Simulation summary

Compound, Space group, System, Functional, Remark, Result
La2CoNiN, P4/mmm, "neutral Co-on-La antisite, 30-atom cell", HSE06 hybrid DFT, -, total spin magnetic moment of the cell 11.7 Bohr magnetons; maximum atom-resolved spin moment 2.225 Bohr magnetons
K2SBr3Cl3, Fmm2, -, MS0, -, conduction-band effective mass 0.46 m_0
L12 Pt₃In, -, -, HSE12s, -, DOS near EF (about ±0.4 eV) 0.570 states/eV per atom
Ag₂BiAlS₄, Pmn2₁, "point defect P_S (site 1 of 3), 6.25% P-doped", vdW-DF2, -, total spin magnetic moment of the cell 0.997 Bohr magnetons; maximum atom-resolved spin moment 0.194 Bohr magnetons
MgAu5Cu4, P4/mmm, "neutral Cu vacancy (next to 8 Au and 6 Cu), 40-atom cell, from the pure elements", DFT (PBEsol), -, defect formation enthalpy ΔHf 0.66 eV
trirutile-type nickel tantalate, -, -, r2SCAN meta-GGA, -, E_f -2.69 eV/atom
NaBGeO₄(100) surface, I4̄, 9.6-Å-thick slab, DFT (PBEsol), -, surface energy σ 1.42 J m⁻²
FeCo₄Pd₃Pt₃Cu, Pm, -, HISS, doubtful: the cell isn't fully relaxed, calculated VBM–CBM gap 0.00 eV